First-principles data

We ran r2SCAN with the coupling to phonons on TaH2 (Fm-3m) and found that its electronic specific heat coefficient γ calculated with r2SCAN is 4.36 mJ/(mol K²).